First-principles data

PtSnTe (Pca2₁, #29), neutral missing Sn atom, vs. pure elements, 24 atoms/cell by HSE06 (remark: doubtful: it includes the strain energy of another functional's geometry) => ΔEf 3.43 eV
S₆TiZr₂, neutral missing Zr atom in a sheet, vs. pure elements, 27 atoms/cell by r2SCAN => ΔEf 7.16 eV